[HSE12] ordered Bi₂Se₀.₅Te₂.₅(0 1 0) in C2/m, no. 12, film thickness 6.5 Å: ionisation energy = 4.19 eV
[MACE-MPA-0 (machine-learned potential)] BaO₂Zn in P3₁21, no. 152: elastic constant C44 = 35.77 GPa, Poisson's ratio (Voigt–Reuss–Hill average) = 0.325, polycrystalline P-wave velocity = 4.663 km/s, polycrystalline shear wave velocity = 2.376 km/s, ΘD (elastic) = 304.4 K
[MACE-MPA-0 (machine-learned potential)] LiNbO₂ in R3m, no. 160: E_form = -2.37 eV atom⁻¹
[DD-r²SCANH+SOC] wurtzite-stannite Cu2CdGeS4 in Pmn21, Hg substituting for Cd, 25% Hg (remark: doubtful: differences from other cells or methods may come from unequal k-meshes, smearings or other settings): computed largest energy gap near the Fermi level = 1.599 eV, computed energy gap between occupied and unoccupied states = 1.599 eV; vs observed: undoped Cu2CdGeS4 (orthorhombic, Pmn21): band gap 2.05 eV